Task: estimate the PET-OMat-S (machine-learned potential) result for the sodium indium aluminum selenide Na2InAlSe4 (space group I-4).
Answer: elastic constant C44 15.44 GPa, Poisson's ratio (Hill average) 0.343, longitudinal speed of sound in a polycrystal 3.359 km/s, transverse speed of sound in a polycrystal 1.643 km/s and elastic Debye temperature 178.1 K

Q: What does PET-MAD-S 1.6 (machine-learned potential) give for Ta4Nb3 intermetallic (space group P6/mmm)?
A: The elastic constant C44 is 40.28 GPa, the Poisson's ratio (Hill average) is 0.336, the longitudinal speed of sound in a polycrystal is 4.218 km/s, the transverse speed of sound in a polycrystal is 2.098 km/s and the elastic Debye temperature is 265.6 K.

Q: What does PET-MAD-S 1.6 (machine-learned potential) give for Pb7S6Te (space group R-3m)?
A: The elastic constant C44 is 40.54 GPa, the Poisson's ratio (Hill average) is 0.291, the longitudinal speed of sound in a polycrystal is 3.414 km/s, the transverse speed of sound in a polycrystal is 1.854 km/s and the elastic Debye temperature is 203.1 K.

Task: estimate the SevenNet-l3i5 (machine-learned potential) result for SrLa2PbO6 (space group R-3).
Answer: elastic constant C44 27.80 GPa, Poisson's ratio (Hill average) 0.276, longitudinal speed of sound in a polycrystal 4.338 km/s, transverse speed of sound in a polycrystal 2.412 km/s and elastic Debye temperature 309.9 K

Task: estimate the PET-OMat-S (machine-learned potential) result for Pd2Au2Al intermetallic (space group I4/mmm).
Answer: elastic constant C44 49.34 GPa, Poisson's ratio (Hill average) 0.394, longitudinal speed of sound in a polycrystal 3.755 km/s, transverse speed of sound in a polycrystal 1.570 km/s and elastic Debye temperature 209.8 K

Q: What does EAM (force field) give for MgTi3Pt4 intermetallic (space group R-3m)?
A: The elastic constant C44 is 26.00 GPa, the Poisson's ratio (Hill average) is 0.421, the longitudinal speed of sound in a polycrystal is 4.200 km/s, the transverse speed of sound in a polycrystal is 1.548 km/s and the elastic Debye temperature is 204.0 K.

Q: What does PET-OMat-S (machine-learned potential) give for the zirconium chromium aluminum carbide ZrCr2AlC2 (space group P63/mmc) (cell parameters taken from TiCr2AlC2)?
A: The elastic constant C44 is 175.2 GPa, the Poisson's ratio (Hill average) is 0.251, the longitudinal speed of sound in a polycrystal is 8.153 km/s, the transverse speed of sound in a polycrystal is 4.700 km/s and the elastic Debye temperature is 699.3 K.

Task: estimate the vdW-DF3-opt1 result for PdAl2 intermetallic (space group Fm-3m).
Answer: elastic constant C44 39.22 GPa, Poisson's ratio (Hill average) 0.363, longitudinal speed of sound in a polycrystal 5.608 km/s, transverse speed of sound in a polycrystal 2.603 km/s and elastic Debye temperature 338.8 K

Q: What does SevenNet-l3i5 (machine-learned potential) give for the magnesium scandium oxide Mg2Sc2O5 (space group P63/mmc)?
A: The elastic constant C44 is 51.78 GPa, the Poisson's ratio (Hill average) is 0.327, the longitudinal speed of sound in a polycrystal is 8.135 km/s, the transverse speed of sound in a polycrystal is 4.125 km/s and the elastic Debye temperature is 592.7 K.

Q: What does SevenNet-l3i5 (machine-learned potential) give for CdO8S2Sr (space group R-3)?
A: The elastic constant C44 is 24.92 GPa, the Poisson's ratio (Hill average) is 0.315, the longitudinal speed of sound in a polycrystal is 4.444 km/s, the transverse speed of sound in a polycrystal is 2.309 km/s and the elastic Debye temperature is 325.6 K.

Task: estimate the MACE-MPA-0 (machine-learned potential) result for Al2Cu2FeMnTi2 (space group P-4m2).
Answer: elastic constant C44 87.22 GPa, Poisson's ratio (Hill average) 0.290, longitudinal speed of sound in a polycrystal 5.803 km/s, transverse speed of sound in a polycrystal 3.156 km/s and elastic Debye temperature 443.5 K

Q: What does PET-OMat-S (machine-learned potential) give for CaMgAu2Si2 (space group P-3m1)?
A: The elastic constant C44 is 23.69 GPa, the Poisson's ratio (Hill average) is 0.312, the longitudinal speed of sound in a polycrystal is 3.918 km/s, the transverse speed of sound in a polycrystal is 2.047 km/s and the elastic Debye temperature is 253.7 K.

Q: What does MACE-MPA-0 (machine-learned potential) give for the yttrium oxide Y4O3 (space group I4/mmm)?
A: The elastic constant C44 is 61.91 GPa, the Poisson's ratio (Hill average) is 0.293, the longitudinal speed of sound in a polycrystal is 5.684 km/s, the transverse speed of sound in a polycrystal is 3.077 km/s and the elastic Debye temperature is 401.7 K.

Task: estimate the PET-MAD-S 1.6 (machine-learned potential) result for ScPt2Hg (space group P4/mmm).
Answer: elastic constant C44 42.43 GPa, Poisson's ratio (Hill average) 0.357, longitudinal speed of sound in a polycrystal 3.746 km/s, transverse speed of sound in a polycrystal 1.769 km/s and elastic Debye temperature 228.8 K

Task: estimate the SevenNet-l3i5 (machine-learned potential) result for EuMg5 intermetallic (space group P6/mmm).
Answer: elastic constant C44 15.64 GPa, Poisson's ratio (Hill average) 0.290, longitudinal speed of sound in a polycrystal 4.266 km/s, transverse speed of sound in a polycrystal 2.319 km/s and elastic Debye temperature 256.8 K

Q: What does r²SCAN give for the titanium cobalt germanide TiCo4Ge3 (space group I4/mmm) (remark: doubtful)?
A: The elastic constant C44 is 34.72 GPa, the Poisson's ratio (Hill average) is 0.370, the longitudinal speed of sound in a polycrystal is 5.446 km/s, the transverse speed of sound in a polycrystal is 2.474 km/s and the elastic Debye temperature is 360.9 K.

Q: What does LDA give for the rubidium nitride Rb3N (space group Pm-3m)?
A: The elastic constant C44 is 3.21 GPa, the Poisson's ratio (Hill average) is 0.388, the longitudinal speed of sound in a polycrystal is 2.429 km/s, the transverse speed of sound in a polycrystal is 1.039 km/s and the elastic Debye temperature is 97.63 K.

Task: estimate the GGA-PBEsol result for CaCd2AsSb (space group P3m1).
Answer: elastic constant C44 21.23 GPa, Poisson's ratio (Hill average) 0.285, longitudinal speed of sound in a polycrystal 3.725 km/s, transverse speed of sound in a polycrystal 2.043 km/s and elastic Debye temperature 229.7 K

Task: estimate the SevenNet-0 (machine-learned potential) result for MoIr8 intermetallic (space group I4/mmm).
Answer: elastic constant C44 105.3 GPa, Poisson's ratio (Hill average) 0.389, longitudinal speed of sound in a polycrystal 4.530 km/s, transverse speed of sound in a polycrystal 1.928 km/s and elastic Debye temperature 265.2 K

Q: What does PET-OMat-S (machine-learned potential) give for the vanadium gold arsenide VAu5As (space group P4/mmm) (remark: not the ground state)?
A: The elastic constant C44 is 25.76 GPa, the Poisson's ratio (Hill average) is 0.407, the longitudinal speed of sound in a polycrystal is 3.139 km/s, the transverse speed of sound in a polycrystal is 1.245 km/s and the elastic Debye temperature is 157.8 K.

Task: estimate the MACE-MPA-0 (machine-learned potential) result for AsCdOY (space group P4/nmm).
Answer: elastic constant C44 4.97 GPa, Poisson's ratio (Hill average) 0.391, longitudinal speed of sound in a polycrystal 3.830 km/s, transverse speed of sound in a polycrystal 1.619 km/s and elastic Debye temperature 203.8 K

Task: estimate the MACE-MPA-0 (machine-learned potential) result for AgPtAu6 intermetallic (space group I4/mmm).
Answer: elastic constant C44 39.56 GPa, Poisson's ratio (Hill average) 0.410, longitudinal speed of sound in a polycrystal 3.159 km/s, transverse speed of sound in a polycrystal 1.234 km/s and elastic Debye temperature 159.8 K

Task: estimate the SevenNet-l3i5 (machine-learned potential) result for CrPt4 intermetallic (space group I4/m) (remark: not the ground state).
Answer: elastic constant C44 84.12 GPa, Poisson's ratio (Hill average) 0.365, longitudinal speed of sound in a polycrystal 3.983 km/s, transverse speed of sound in a polycrystal 1.835 km/s and elastic Debye temperature 249.0 K

Q: What does GFN1-xTB (tight binding) give for GaAl4P4As (space group I-4)?
A: The elastic constant C44 is 47.71 GPa, the Poisson's ratio (Hill average) is 0.276, the Vickers hardness (empirical estimate) is 5.502 GPa, the longitudinal speed of sound in a polycrystal is 6.380 km/s, the transverse speed of sound in a polycrystal is 3.549 km/s and the elastic Debye temperature is 422.4 K.

Q: What does SevenNet-0 (machine-learned potential) give for BaNiO8S2 (space group R-3)?
A: The elastic constant C44 is 29.05 GPa, the Poisson's ratio (Hill average) is 0.266, the longitudinal speed of sound in a polycrystal is 4.637 km/s, the transverse speed of sound in a polycrystal is 2.619 km/s and the elastic Debye temperature is 367.7 K.

Task: estimate the PET-OMat-S (machine-learned potential) result for the platinum zinc germanide Pt2ZnGe2 (space group P-3m1).
Answer: elastic constant C44 34.38 GPa, Poisson's ratio (Hill average) 0.395, longitudinal speed of sound in a polycrystal 3.746 km/s, transverse speed of sound in a polycrystal 1.560 km/s and elastic Debye temperature 202.6 K

Task: estimate the SevenNet-l3i5 (machine-learned potential) result for TaTiCo4Al2 (space group P4/mmm).
Answer: elastic constant C44 73.22 GPa, Poisson's ratio (Hill average) 0.410, longitudinal speed of sound in a polycrystal 5.162 km/s, transverse speed of sound in a polycrystal 2.019 km/s and elastic Debye temperature 291.1 K

Q: What does HSE give for Ti3In intermetallic (space group P4/mmm) (remark: doubtful: the cell is unstable against strain in DFT)?
A: The elastic constant C44 is 114.2 GPa, the Poisson's ratio (Hill average) is 0.293, the longitudinal speed of sound in a polycrystal is 5.736 km/s, the transverse speed of sound in a polycrystal is 3.102 km/s and the elastic Debye temperature is 393.1 K.

Q: What does MACE-MPA-0 (machine-learned potential) give for Sc3ZrPt2 (space group P4/mmm)?
A: The elastic constant C44 is 53.72 GPa, the Poisson's ratio (Hill average) is 0.330, the longitudinal speed of sound in a polycrystal is 4.124 km/s, the transverse speed of sound in a polycrystal is 2.077 km/s and the elastic Debye temperature is 257.4 K.

Task: estimate the r²SCAN result for W2IrPtNi2 intermetallic (space group P4mm) (cell parameters taken from W2CoPtNi2).
Answer: elastic constant C44 174.3 GPa, Poisson's ratio (Hill average) 0.332, longitudinal speed of sound in a polycrystal 5.301 km/s, transverse speed of sound in a polycrystal 2.658 km/s and elastic Debye temperature 376.1 K

Q: What does PET-OMat-S (machine-learned potential) give for Cu2FeAlO4 (space group P-3m1)?
A: The elastic constant C44 is 30.55 GPa, the Poisson's ratio (Hill average) is 0.286, the longitudinal speed of sound in a polycrystal is 6.672 km/s, the transverse speed of sound in a polycrystal is 3.652 km/s and the elastic Debye temperature is 554.5 K.

Task: estimate the SevenNet-0+D3(BJ) (machine-learned potential) result for Al2AsIn4P5 (space group P3m1).
Answer: elastic constant C44 22.98 GPa, Poisson's ratio (Hill average) 0.331, Vickers hardness (empirical estimate) 4.004 GPa, longitudinal speed of sound in a polycrystal 4.958 km/s, transverse speed of sound in a polycrystal 2.491 km/s and elastic Debye temperature 288.1 K